{"compound": "clean Mo(110)", "system": "F atom (bonded to 3 Mo of the surface) of reacted CF2 (split into CF (on Mo) and F (on Mo)), θ = 0.89 nm⁻²", "method": "r2SCAN+rVV10", "remark": "other products may be lower", "closest F–Mo contact distance to the surface [angstrom]": 2.14, "F-Mo bond length to surface (max) [angstrom]": 2.29, "perpendicular height above the outermost heavy atom of the adsorbate-free substrate [angstrom]": 1.5}